First-principles data

formula; space group; method; formation enthalpy [eV/atom]
ordered BaCuP0.5Sb0.25As0.25; Imm2; PET-MAD-S 1.6 (machine-learned potential); -0.87